DFT results

Calculations on NiAs-type MoN (P6₃/mmc) with PBEsol (remark: without LO-TO splitting) yield a highest Γ-point phonon frequency of 589 cm^-1.

With PBE, we obtain for ScIn₂AlO₆ (Cm) (same cell size and shape as ScGa₂AlO₆) an average nearest-neighbor distance of 1.939 Å and an average In-site bond length (4 nearest neighbors) of 2.050 Å.

With PBE, we obtain for Sn2GeSi7 (Cm) a shortest Si nearest-neighbour distance of 2.371 Å and a distance from Si to its farthest first-shell neighbor of 2.620 Å.

Calculations on CoPtPd (P3m1) with PET-OMat-S (machine-learned potential) yield a single-crystal elastic constant C44 of 62.57 GPa, a Poisson's ratio (Voigt–Reuss–Hill average) of 0.315, a longitudinal sound speed in the polycrystalline material of 4.555 km/s, an aggregate shear-wave velocity VS of 2.366 km/s and an elastic-constant Debye temperature TD of 325.8 K.

Calculations on Hg7ZnSe3Te5 (R3m) with Stillinger-Weber (force field) yield a VRH shear modulus G of 16.32 GPa, a Young's modulus (Voigt–Reuss–Hill average) of 43.86 GPa, a single-crystal elastic constant C11 of 71.73 GPa, a single-crystal elastic constant C12 of 36.52 GPa, a single-crystal elastic constant C13 of 33.23 GPa and a single-crystal elastic constant C33 of 71.82 GPa.

With LDA, we obtain for Ba2AsTaO6 (Fm-3m) an E_f of -2.8 eV atom⁻¹.

Calculations on Ga3O4 (Fd-3m) with r²SCAN+rVV10 yield a calculated energy band gap of 0.0 eV.

Calculations on CdCl2-type NiCl2 (R-3m) (-1% biaxial strain in the (0001) plane) with r²SCAN+rVV10 yield a frequency of the lowest Γ-point optical mode (negative values denote imaginary frequencies) of 178.4 cm^-1.

Calculations on La2TaNbO8 (P2) (on the lattice of Lu2TaNbO8) with r2SCAN (remark: doubtful) yield a harmonic mean of the directional hole effective masses of 1.178 m₀.

Calculations on MoTaS2Se2 (P-6m2) with r2SCAN yield a density of states at the Fermi level of 0.429 states/eV per atom.

With PET-OMat-S (machine-learned potential), we obtain for InGa3Al2N6 (Cm) an E_f of -0.7 eV atom⁻¹.

With PBE, we obtain for hexagonal Y₂O₂S (P3̄m1) a mean atomic volume of 17 Å^3/atom.

Calculations on Mg₄Bi₂Se (P4/mmm) with LDA (remark: without LO-TO splitting) yield a highest Γ-point phonon frequency of 266 cm^-1.

With PBEsol, we obtain for a sheet of Re2SSe3 an average nearest-neighbor distance of 2.439 Å, a vertical distance between the top and bottom atoms of 3.549 Å, a lattice parameter along the a axis of 3.080 Å, a lattice parameter b of 5.828 Å and an average Re-site bond length (6 nearest neighbors) of 2.497 Å.

Calculations on ordered KCl₀.₅Br₀.₅ (R3̄m) with TPSS yield an E_f of -1.9 eV atom⁻¹.

With PBE+U, we obtain for Ca₄Cr₆ReO₁₆ (C2) a mean atomic volume of 16 Å^3/atom.